Simulation summary

| Crystal | System | Theory | Pt-Br bond length in the first product (bond formed by the reaction) [Å] | Mayer bond order (MBO) of the newly formed Pt–Br bond in the first product | Hirshfeld charge of Pt in the first product [e] | d(H–C) of the new bond in the second product [Å] | BO_Mayer(H–C) of the new bond in product 2 |
|---|---|---|---|---|---|---|---|
| the gas-phase protolysis Pt(CH3)2(cod) + HBr → Pt(CH3)(cod)Br + CH4 | cod: 1,5-cyclooctadiene | ωB97X-D3(BJ) | 2.43 | 0.76 | 0.37 | 1.10 | 1.00 |